K8TiPbO8 (P1)
functional: r2SCAN+rVV10
energy of mixing from K4PbO4 and K4TiO4 in the P-1 structure: 4.517 meV/atom